With GGA-PBEsol, we obtain for the (100) surface of PtGeS (space group Pca21) (11.7 Å film) a mean distance to the nearest neighbour of 2.337 Å, a distance between the film's outermost nuclei of 10.23 Å and a shortest distance between two atoms of 2.311 Å.

Calculations on a free-standing 2D crystal of TaZr3Se8 (space group R-3m) (2-layer-thick film) with r2SCAN+D3(BJ) yield a mean distance to the nearest neighbour of 2.635 Å, a height between the outermost atoms of 9.588 Å and a mean spacing of the layers of 6.365 Å.

Calculations on the (001) surface of orthorhombic TlO4Cl (space group Pnma) (3.7 Å film) with HSE yield a mean distance to the nearest neighbour of 1.698 Å, a distance between the film's outermost nuclei of 2.547 Å and a shortest distance between two atoms of 1.432 Å.

Calculations on a Nb5Ge(010) slab (space group Cmmm) (6.8-Å-thick slab) with r²SCAN yield a mean distance to the nearest neighbour of 2.783 Å, a distance between the film's outermost nuclei of 4.356 Å and a shortest distance between two atoms of 2.779 Å.